compound; case; functional; remark; result
a-InZnO (In:Zn = 5:1); "In atom (neighbours O at 2.12, 2.17, 2.18, 2.22 and 2.38 Å; H at 1.95 Å; nearest metal In at 3.06 Å; 1.92 Å from the defect) at an O vacancy holding one H (charge +1; as H on metal; the missing O was bonded to 3 In; nearest metals In at 1.9 Å, In at 2.0 Å, In at 2.1 Å, In at 3.6 Å and In at 3.7 Å)"; r²SCAN ΔSCF; "not checked against measurements; a learned potential made the glass; without the cell's charged background, about 0.2 eV higher per unit of positive charge"; In 3d core-level shift (CLS) from the mean In binding energy in the pristine film 0.40 eV
amorphous 3:1:1 indium-gallium-zinc oxide; "In atom (neighbours O at 2.07, 2.12, 2.19, 2.26, 2.29 and 2.35 Å; nearest metal Zn at 3.17 Å), defect-free, quenched sample 7"; r²SCAN ΔSCF; "not checked against measurements; a learned potential made the glass"; In 3d core-level shift (CLS) from the mean In binding energy in the pristine film -0.10 eV
amorphous In2O3; "In atom (neighbours O at 2.07, 2.10, 2.11, 2.22, 2.25 and 2.57 Å; nearest metal In at 3.05 Å), defect-free, quenched sample 6"; LAK ΔSCF on r²SCAN geometries; "not checked against measurements; a learned potential made the glass"; In 3d core-level shift (CLS) from the mean In binding energy in the pristine film -0.06 eV
a-InZnO (In:Zn = 2:1); "In atom (with a share of the trapped electrons; neighbours O at 2.10, 2.15, 2.21 and 2.58 Å; H at 2.30 Å; nearest metal In at 2.87 Å; 1.75 Å from the defect) at an O vacancy holding one H (charge -1; as H on metal; the missing O was bonded to 3 In; nearest metals In at 1.8 Å, In at 2.1 Å, In at 2.7 Å, In at 3.5 Å and In at 3.6 Å)"; HSE06 ΔSCF on r²SCAN geometries; "not checked against measurements; a learned potential made the glass; it may ionize in a larger cell; metals trap two of the electrons, and in HSE06 such forms are almost never as stable as charge +1; without the cell's charged background, about 0.2 eV higher per unit of positive charge"; In 3d core-level shift (CLS) from the mean In binding energy in the pristine film -0.63 eV
amorphous 4:2:3 indium-gallium-zinc oxide; "nearest metal to an H on metal at an O vacancy holding one H (charge -1; with two electrons trapped on metals)"; LAK ΔSCF on r²SCAN geometries; "not checked against measurements; a learned potential made the glass; without the cell's charged background, about 0.2 eV higher per unit of positive charge; most sites may ionize in a larger cell; some sites include a lasting rearrangement of the glass; most sites are probably less stable than at charge +1"; "In 3d XPS binding-energy shift from the element's average in the defect-free film (mean over 6 In-occupied sites) 0.13 eV; In 3d CLS (min. of 6 In sites, site BE minus average In BE in the defect-free film) -0.29 eV; In 3d binding energy minus its mean over In atoms in the defect-free film, highest of 6 sites where the atom in question is In 0.51 eV"